First-principles data

cubic TiPdCuGa [#216] / DFT-HSE06 / lowest zone-center optical phonon frequency (negative if imaginary): 121.5 cm^-1
MgP2 [I4122] / PET-OMAD-S (machine-learned potential) / C44: 30.62 GPa / Poisson's ratio (Hill): 0.303
In3AlPAs3 [Pmm2], at 2 GPa / PET-OMat-S (machine-learned potential) (remark: without LO-TO splitting) / highest Γ-point phonon frequency: 380 cm^-1
tetragonal MgCu₂GeSe₄ [#121], +3% uniaxial strain along [001], other dimensions held / evGW0@r²SCAN / calculated minimum direct energy gap: 0.744 eV